AlSc8 in Cmcm / r²SCAN / density: 3.03 g/cm³ / E_compound − E_competing phases: 61 meV/atom / cohesive energy per atom: 4.05 eV/atom / density of states at the Fermi level: 0.75 per eV per atom
HfZrN2 in R-3m / r²SCAN / density: 10.44 g/cm³ / E_compound − E_competing phases: 50 meV/atom / cohesive energy per atom: 7.33 eV/atom / density of states at the Fermi level: 0.31 per eV per atom